DFT results

TiW7 in Im-3m, neutral vacancy on the tungsten sublattice (V(W)) (next to 2 Ti and 6 W), 32-site supercell | LAK | average DOS within approximately ±0.4 eV of the Fermi level 0.545 states/eV per atom
vanadium (001) in Pm-3n, thickness t = 6.5 Å | r2SCAN | surface energy γ 2.86 J m⁻²; vs measured: V (bcc, Im-3m): mean surface energy = 2.5 J/m²
MgRu2Al3 in P4/mmm, lead-for-magnesium substitution (Pb(Mg)), on 1 of 9 sublattice sites | HISS | average DOS within approximately ±0.4 eV of the Fermi level 0.162 states/eV per atom
MnAl in I41/amd, (101) surface, 13.2 Å film | AM05 | average DOS within approximately ±0.2 eV of the Fermi level 0.740 states/eV per atom | spin polarisation near the Fermi level -21.70 % | largest single-site spin moment (m_max) 3.641 Bohr magnetons
In4SbSe3 (100) in I4/mmm, thickness t = 11.8 Å | r2SCAN-L | work function Φ 4.21 eV
ZrCuAl2 in P4/mmm, neutral vacancy on the copper sublattice (V(Cu)), 32-atom cell, μi = μi(pure element) | HSE06 (remark: doubtful: it includes the strain energy of another functional's geometry) | E_f 1.74 eV
tetradymite-type Sb2SeTe2 in R-3m, silicon-for-antimony substitution (Si(Sb)), on 1 of 14 sublattice sites | rVV10 | substitution energy E_sub 0.96 eV
MnCuZn6 in P4/mmm, Fe substituting for Mn, 1 in 4 | PBEsol+DMFT | maximum long-time d-shell magnetic moment in the paramagnetic phase 2.783 Bohr magnetons | maximum instantaneous local moment of a d shell 3.040 Bohr magnetons
NaLiBeGeSe4 in I-4 | PBEsol (remark: doubtful: the cell and its end members may not have kept one structure) | mixing energy relative to Na2BeGeSe4 and Li2BeGeSe4 in the I-4 structure 9.343 meV/atom
C40 CrSi2 in P6222, Re substituting for Si, 1 in 18 | SCAN+rVV10 (remark: doubtful: it includes the strain energy of another functional's geometry) | substitution energy E_sub 2.84 eV
Pb7S5Se2 (010) in P-1, thickness t = 8.5 Å | HSE06 | E_vac − E_CBM 3.64 eV
LaAuO (11-20) in R-3m, thickness t = 6.1 Å | PBEsol | ionization potential 3.57 eV